Computed values

otherwise H-covered Si(001)-2×1, reaction Cl* + H* → HCl(g) (recombinative desorption) at neighbouring atoms of two dimers in one row (Si-Cl and C-H), 2.36 nm² cell by rev-vdW-DF2//r²SCAN+rVV10 (remark: not checked against measurements; other bonds change too; the surface rearranged as it relaxed) => net reaction energy to the desorbed, separated products 3.46 eV, ΔE_r to the adsorbed product state, prior to desorption 3.19 eV, energy needed to release the adsorbed product into the gas phase 0.27 eV
clean Mo(110) surface, reaction MoO2Cl2 → MoO2Cl* + Cl* at a full inhibitor layer of (diethylamino)trimethylsilane (bound by SiMe3(NEt2) → C4H10N* + SiC3H9*; 1.3 per nm²), less one molecule per cell,, 1.54 nm² supercell by optB88-vdW//r²SCAN+rVV10 (remark: not checked against measurements) => reaction energy to the adsorbed products, relative to the separated reactants -5.23 eV
cyclo[CCCH2CHCHCCHCH](ads) + O(ads) → cyclo[CCCHCHCCHCHCH](ads) + OH(ads) on Rh(111) by r²SCAN+rVV10//rev-vdW-DF2 (remark: not checked against measurements; the slab's lower magnetic state isn't used) => reaction energy E_rxn, non-interacting separate adsorbates -0.13 eV
phosphosilicate glass with one P to eight Si (modelled as Si32P4O74), reaction P=O + NH3 → P(NH2)-OH of one molecule with one P=O bond, lowest found in a search over such bonds by PBE0-D3(BJ) on r²SCAN+rVV10 geometries (remark: the same calculation in r2SCAN+rVV10 missed its lab check on reaction energies; the glass is a bond-switching model) => energy of reaction from the separated gas molecule and glass, negative when energetically favored 0.04 eV
reaction NiCp(NO)* → Ni(cyclo[CCHCHCHCH])(NO)* + H* on Ni/Si-terminated NiSi(111) by r²SCAN+rVV10//rev-vdW-DF2 (remark: this method puts whole depositions too far uphill) => reaction energy E_rxn, non-interacting separate adsorbates -0.23 eV
SiClF2* → SiClF* + F* on Co/Si-terminated CoSi(100) by r²SCAN+rVV10//rev-vdW-DF2 (remark: not checked against measurements; the slab's lower magnetic state isn't used) => reaction energy E_rxn, non-interacting separate adsorbates 0.49 eV
the reaction CH3C(O)CHCCHC* → CH2C(O)CHCCHC* + H* on Ir(111) by optB88-vdW//rev-vdW-DF2 (remark: not checked against measurements) => reaction energy E_rxn, non-interacting separate adsorbates -0.08 eV
C2H5* → CH3CH* + H* on Si/Ti-terminated Ti5Si3(0001) by RPBE//rev-vdW-DF2 (remark: not checked against measurements; its magnetic state may differ from rev-vdW-DF2's; the program warned about an electronic state) => reaction energy E_rxn, non-interacting separate adsorbates -0.59 eV